Simulation summary

At the r2SCAN level, monoclinic Cu2Be2GeO5 in Cc, #9 shows a density of 4.86 g/cm³, an energy above competing phases of 82 meV/atom and a cohesive energy of 5.17 eV/atom. According to r2SCAN+rVV10, trigonal AgTaSb2Te6 in P-3, #147 has a density of 7.10 g/cm³, an energy above competing phases of 67 meV/atom, a cohesive energy of 3.36 eV/atom and a states at Fermi level of 0.34 per eV per atom. At the r2SCAN level, orthorhombic Mo3Mn6InSi2 in Immm, #71 shows a density of 7.60 g/cm³, a cohesive energy of 4.02 eV/atom and a states at Fermi level of 0.714 per eV per atom. According to r2SCAN+rVV10, Mg3WP4 in P-3 has a density of 4.10 g/cm³, an energy above competing phases of 145 meV/atom, a cohesive energy of 4.02 eV/atom and a states at Fermi level of 0.04 per eV per atom. According to r2SCAN, monoclinic Zn2InO4 in P2/m, #10 has a density of 5.61 g/cm³, an energy above competing phases of 54 meV/atom and a cohesive energy of 3.93 eV/atom. According to r2SCAN+rVV10, rhombohedral BaTi(BO3)2 in R-3m, #166 has a density of 4.27 g/cm³ and a cohesive energy of 6.78 eV/atom. At the r2SCAN+rVV10 level, orthorhombic AuF4 in Fdd2, #43 shows a density of 6.79 g/cm³, an energy above competing phases of 35 meV/atom and a cohesive energy of 2.48 eV/atom. At the r2SCAN+rVV10 level, orthorhombic Y2Te2S in Pnma, #62 shows a density of 5.77 g/cm³, an energy above competing phases of 21 meV/atom and a cohesive energy of 5.27 eV/atom.